We ran band alignment (HSE06, as a correction to r2SCAN+rVV10) on the (102) Ga4SnSb2Se surface (I-42m) (atoms: as cut, against: Si) and found that its CBO with respect to Si (HSE06) is 0.15 eV, its energy barrier for hole transfer from silicon calculated with the HSE06 hybrid functional is -0.62 eV and its min(CBO, VBO) vs. Si (HSE06) is -0.62 eV.

When the (100) inverse perovskite Yb3PbO surface is calculated with RPBE (remark: relaxed again to a volume 9% larger than its try's), the adsorption energy of atomic oxygen at the GGA-RPBE level is -2.77 eV, the adsorption energy of atomic carbon at the GGA-RPBE level is 1.97 eV and the difference in energy of adsorption (C minus O) at the GGA-RPBE level is 4.75 eV.

When ZnNiSi2O6 (Pbca) is calculated with r2SCAN+U, the largest atom-resolved magnetic moment is 1.72 μ_B, the saturation magnetic polarisation J_s is 0.00 T and the energy of the lowest non-ferromagnetic order relative to the ferromagnetic state is -1 meV per magnetic atom.

When Hg5In2S8 (I-4m2) is calculated with HSE06 hybrid DFT, the calculated smallest direct gap is 1.30 eV and the calculated band gap with SOC is 1.28 eV.

We ran r2SCAN+rVV10 on NaSnN (P63mc) and found that its formation energy is -0.23 eV/atom.

We ran r2SCAN meta-GGA on the (10-12) YAl2Ge2 surface (P-3m1) and found that its r2SCAN molecular adsorption energy of CH4 is -0.22 eV.

We ran the study of adsorption in HSE06+D4 (starting from r2SCAN's structures) on the (31-1) Mn5O8 surface (C2/m) and found that its E_ads of OH (HSE06+D4) is 0.97 eV.

We ran r2SCAN meta-GGA on the (010) GdCuZn2 surface (Cmcm) (remark: on (010), C next to Gd, H to Gd and Zn) and found that its r2SCAN activation energy for dissociation of adsorbed CH4 is 1.00 eV, its dissociative adsorption barrier of gas-phase CH4 (r2SCAN) is 0.801 eV and its r2SCAN saddle-point energy for CH4 dissociation is 0.80 eV.